amorphous SiO2 with 4.1 OH/nm², band of the umbrella of CH3 bonded to N (2 modes per cell) at the reacting site after the step O-H* + O-Hf(C5H5)(NMe2)2* → (O)2Hf(C5H5)(NMe2)* + HNMe2 (earlier: HfCp(NMe2)3 binds at O-H and loses NMe2 as HNMe2), computational cell 1.5 nm² in area | r²SCAN+rVV10 (remark: such values missed their lab check in r2SCAN+rVV10; one small patch, and a learned potential made the glass; the product may have lower forms) | lowest harmonic normal-mode frequency within the band: 1432 cm⁻¹ | harmonic vibrational frequency of the band's highest mode: 1455 cm⁻¹
wurtzite gallium mononitride (P6_3mc), vanadium-on-Ga substitution | G0W0 from r²SCAN + r²SCAN relaxation energies (remark: less sure for a partly filled d or f shell; the host's gap may be too narrow; not converged with the cell's size; not checked against measurements) | (+1/+2) defect level above the top of the valence band: 1.43 eV
amorphous oxide with a metal composition of In:Ga:Zn = 1:4:1, O atom (bonded to 1 In, 1 Ga and 2 Zn; 2.62 Å from the defect) at interstitial H (charge -1; as H on metal; nearest metals Ga at 1.6 Å, Zn at 2.5 Å, Ga at 2.7 Å, In at 2.9 Å and In at 3.3 Å) | DFT (r2SCAN) (remark: such values missed their lab check; a learned potential made the glass; usually not the lowest form at this charge) | ¹⁷O C_Q: -3.27 MHz | quadrupole asymmetry parameter η: 0.65
trimolybdenum silicide (Pm-3n), off-center F on the Si site | RPBE + defect scattering theory (remark: not checked against measurements) | specific residual resistivity (dilute limit): 15.2 μΩ cm per at.%
cyclic surface species [CH2CH2CHCHCH] on the Al termination of RuAl(100) | rev-vdW-DF2 | d_min(C–Al), adsorbate C to surface Al: 2.23 angstrom | longest C-C bond length in the adsorbate: 1.56 angstrom
the first transition state in the aqueous oxidation of the Ge-Si bond of Ge(OSiH3)2(SiH3)-SiH3 (a cluster model of SiGe under its native oxide) by peracetic acid, 3 further explicit waters, etchant at 1 mol/L, multistep oxidation; at this point: Ge-O forms and 3 H transfers | ωB97M-V/SMD//B3LYP-D4 | Wiberg bond order (WBO) of the germanium–silicon bond to the leaving group: 0.93 | central Ge atomic charge (IAO): 0.82 e | leaving Si atom charge (IAO): 0.44 e | Wiberg bond index of the forming Ge–O bond: 0.22
the gas-phase dissociation CF3SF5 → SF4CF3 + F, parent molecule: trifluoromethylsulfur pentafluoride | PBE0-D3(BJ)//ωB97X-D3(BJ) (remark: not checked against measurements) | bond strength (BDE, 0 K): 4.14 eV
amorphous In-Ga-Zn oxide (In:Ga:Zn = 2:1:1), O atom (neighbours Zn at 2.03 Å (which has 3 O), Zn at 2.04 Å (4 O), In at 2.19 Å (5 O), In at 2.23 Å (6 O); 2.52 Å from the defect) at interstitial H (charge -1; as H on metal; nearest metals Zn at 1.7 Å, In at 2.0 Å, Ga at 2.7 Å, In at 3.2 Å and In at 3.3 Å) | r²SCAN ΔSCF (remark: not checked against measurements; a learned potential made the glass; usually not the lowest form at this charge; without the cell's charged background, about 0.2 eV higher per unit of positive charge) | O 1s BE shift vs. mean O BE of the defect-free film: -0.84 eV
O-transfer channel of the gas-phase VOCl3 + CO reaction leading to VCl3 + CO2 | transition-state theory with Eckart tunneling on PW6B95-D3(BJ)//ωB97X-D3(BJ) (remark: the same calculation in ωB97M-V missed its lab check on rates; spin-contaminated; part of the path wasn't followed, so the barrier may be higher; needs a change of spin, so may be far slower) | log10 of the high-pressure-limit rate constant (cm³ molecule⁻¹ s⁻¹) for the singlet pathway at 100 °C: -31.2 | log10 of the high-pressure-limit rate constant (cm³ molecule⁻¹ s⁻¹) for the singlet pathway at 200 °C: -27.2 | log10 of the high-pressure-limit rate constant (cm³ molecule⁻¹ s⁻¹) for the singlet pathway at 300 °C: -24.6 | log10 of the high-pressure-limit rate constant (cm³ molecule⁻¹ s⁻¹) for the singlet pathway at 400 °C: -22.8
the aqueous cleavage of the Si-N bond of Si(NHSiH3)2F-NHSiH3 (a cluster model of silicon nitride) by HF, 3 further explicit waters, etchant at 1 mol/L, associative path | DLPNO-CCSD(T)/CBS//B3LYP-D4 plus ωB97M-V/SMD solvation (remark: this method missed its lab check; the change with temperature is unreliable; ωB97M-V's Si-N barriers are far below those from measured etch rates) | log10 k (Eyring, per bond, k in s⁻¹, 80 °C, 1 M etchant): 2.9
amorphous Ta2O5 with 4.7 OH/nm², reaction Ru(EtCp)(dmpd) → Ru(EtCp)* + dmpd* (Ru(EtCp)(dmpd) = (2,4-dimethylpentadienyl)(ethylcyclopentadienyl)ruthenium), lateral cell area 1.27 nm², under 10 Pa of gas | transition-state theory on HSE06-D3(BJ)//r²SCAN+rVV10 (remark: r2SCAN+rVV10 missed its lab check on sticking probabilities; a lower path may exist; one patch of a glass that a learned potential made; the slab has a lower form; with estimated vibrations) | log10 of the forward rate constant from the adsorbed state (s⁻¹) at 250 °C: -14.0
Si3Ge (P-4m2) with Sb on 3.12% of the Ge sites (3.8×10²⁰ cm⁻³), ordered alloy, periodic array of neutral dopants, at the undoped r2SCAN lattice, no spin-orbit coupling | DFT (r2SCAN) (remark: the same calculation in HSE06 missed its lab check; the sampled k-points may miss some valleys) | electron effective mass from the plasma frequency (undoped host in jellium, same n): 0.432 m_0 | unscreened ħω_p (undoped host, same electron count, jellium background): 1.10 eV
clean Ge-terminated Si(001)-(2×1), neutral In atom on Si's site, slab model with a 2.36 nm² lateral cell | r²SCAN+rVV10 | average bond length between In in the second atomic layer and its host neighbors: 2.66 angstrom | mean length of the In atom's bonds to the host (in the third atomic layer (between the dimer rows)): 2.57 Å | mean length of the In atom's bonds to the host (in the third atomic layer (under a dimer row)): 2.77 Å | mean length of the In atom's bonds to the host (in the fourth atomic layer (between the dimer rows)): 2.56 Å | mean bond length ⟨d(In–host)⟩ for In at a site in the 6th atomic layer: 2.53 angstrom | mean length of the In atom's bonds to the host (in the ninth atomic layer): 2.53 Å
atomic F adlayer on Al-terminated Al3Ti(110), slab area 1.4 × 10⁻¹⁴ cm² per cell | RPBE//rev-vdW-DF2 (remark: not checked against measurements; the surface itself rearranges) | adlayer formation energy per adsorbate at 12.9/nm², with gas-phase F2 as the reference state: -4.10 eV | adlayer formation energy per adsorbate at 17.1/nm², with gas-phase F2 as the reference state: -4.00 eV
BEt3 adsorbed on bare Cu(111), adsorbed as the whole molecule, 1.14 per square nanometre | r²SCAN+rVV10 | shortest non-bonded adsorbate H to surface Cu distance: 2.43 angstrom | largest Δr(C–H) upon adsorption: 0.010 angstrom
columbium (Im-3m), unsupported (100) film with a thickness of 0.66 nm, made, 4-atomic-layer-thick film | PBEsol on rescaled r²SCAN geometries (remark: not checked against measurements) | energy ΔE above the bulk crystalline phase (T = 0 K): 0.959 eV atom⁻¹ | (E − E_bulk)/A at 0 K (A the nominal surface area): 2.85 J/m2
H_i point defect near the interface of a-HfO2 on a-Al2O3, 4.5 Å inside a-HfO2 from interface 2, coordinated by 1 O (q = +1) or 2 Hf (q = -1) | hybrid DFT (HSE06) (remark: one site in one model; the H stays a proton, with its electrons on the stack's own atoms) | total spin magnetisation in charge state 0: 1 μB | nearest-neighbor distance of the H atom, to O, charge state 0: 0.986 angstrom | IAO charge of the H atom, charge state 0: 0.37 e | largest Hirshfeld atomic magnetic moment, on Hf, in charge state 0: 0.40 μB
HfZrO4 (Pc), Al on Hf's site next to a vacancy of O, an ordered alloy, in its lowest form at each charge | DFT (r2SCAN) (remark: not checked against measurements) | trace of the relaxation volume tensor for q = +1, EF at the VBM: -0.1 Å^3 | charge-state +1 relaxation volume, Fermi level pinned to the conduction band edge: 1.9 Å^3 | linear strain dependence of the formation energy under in-plane biaxial tension on (001), defect charge +1, Fermi level pinned at the valence band edge: 26 meV/% | dE_f/dε (uniaxial stress ∥ [100], tensile ε > 0, q = +1, EF = E_VBM): -14 meV/%
Si3N4 on (001) silicon, N atom (bonded to 3 Si at 1.71 to 1.76 Å; 2.6 Å from the defect's centre; 0.1 Å into the amorphous Si3N4 from the interface) at an N dangling bond (backed by two Si) with O in place of the N (charge 0; 0.6 Å into the amorphous Si3N4 from the interface) in a stack | HSE06 ΔSCF (remark: atoms' shifts narrowly missed their lab check; one small model of the interface) | N 1s core-level shift relative to the same atom in the defect-free structure: -0.23 eV
conversion of hexafluoroacetylacetonate and HCOOH to hexafluoroacetylacetone (enol) and HCOO on rhodium (211) (all species adsorbed), Hhfac: hexafluoroacetylacetone (enol), hfac: hexafluoroacetylacetonate | r²SCAN+rVV10//rev-vdW-DF2 (remark: not checked against measurements; the slab's lower magnetic state isn't used) | reaction energy at infinite separation of the adsorbed species: -0.71 eV
low-density amorphous InGaZnO4 (4.75 g/cm³), Zn atom (bonded to 3 O; to 4 O without the defect; 2.24 Å from the defect) at an O vacancy (charge 0; the missing O was bonded to 1 In, 1 Ga and 1 Zn; nearest metals Ga at 1.5 Å, In at 1.9 Å, Zn at 2.2 Å, Ga at 3.3 Å and Ga at 3.4 Å) | DFT (r2SCAN) (remark: such values missed their lab check; a learned potential made the glass) | C_Q(⁶⁷Zn): 50.2 MHz | quadrupole asymmetry parameter η: 0.56
amorphous In-Ga-Zn oxide (In:Ga:Zn = 3:2:1), In atom (bonded to 6 O; 3.66 Å from the defect) at an O vacancy (charge +2; the missing O was bonded to 2 In and 1 Zn; nearest metals In at 2.3 Å, In at 2.6 Å, Zn at 2.8 Å, Ga at 2.9 Å and Ga at 3.4 Å) | DFT (r2SCAN) (remark: not checked against measurements; a learned potential made the glass; without the cell's charged background, about 0.2 eV higher per unit of positive charge; with the core hole its sign may differ) | In 1s BE shift (initial state only) vs. mean In BE of the defect-free film: 0.24 eV | initial-state ΔBE(In 1s) vs. the same atom without the defect: -0.01 eV
monoclinic ZrO2(-111), hydroxylated (4.5 bridging OH per nm²), reaction [C4H9S]* + Ru(tmm)(CO)3 → [C4H9S]Ru(tmm)(CO)2* + CO (Ru(tmm)(CO)3 = tricarbonyl(trimethylenemethane)ruthenium) at a full inhibitor layer of butanethiol (bound by BuSH + OH* → C4H9S* + H2O; 3.0 per nm²), 1.33 nm² of surface per supercell | rev-vdW-DF2//r²SCAN+rVV10 (remark: not checked against measurements) | reaction energy with the products still adsorbed, referenced to the separated reactants: 0.43 eV | reaction energy to the fully separated products, referenced to the separated reactants: 0.51 eV
gaseous Te(SMe)2, name: bis(methanethiolato)tellurium | binary-encounter-Bethe (BEB) theory on Hartree-Fock orbitals with an ωB97M-V threshold (remark: not checked against measurements) | total electron ionization cross section at 70 eV: 18.2 Å² | total electron ionization cross section at 100 eV: 17.0 Å² | total electron ionization cross section at 200 eV: 12.7 Å² | total electron ionization cross section at 500 eV: 7.14 Å² | total electron ionization cross section at 1000 eV: 4.25 Å²